Calculated properties

trigonal VTiSe<sub>2</sub> (P-3m1, No. 164) by DFT (r2SCAN) → volume 19 Å³ per atom